Calculated properties

1. Sc:HfO2 in the antipolar Pbca phase, 6.25 cation% Sc, with compensating V_O on 1.56% of O sites, epitaxial constraint: polar phase (111), biaxial strain -1%, orientation of lowest energy for this phase, 1 SQS, Hf30Sc2O63: r²SCAN+rVV10 average AIM (Bader) charge of Sc 2.11 e, average AIM (Bader) charge of Hf 2.73 e, average AIM (Bader) charge of O -1.36 e
2. monoclinic (P21/c) ZrO2 with Sc on 6.25% of the cation sites and W on 3.12% of the cation sites, stress-free, one quasi-random Zr29Sc2WO64 cell: r²SCAN+rVV10 average AIM (Bader) charge of Sc 2.12 e, average AIM (Bader) charge of Zr 2.68 e, average AIM (Bader) charge of W 3.13 e, average AIM (Bader) charge of O -1.33 e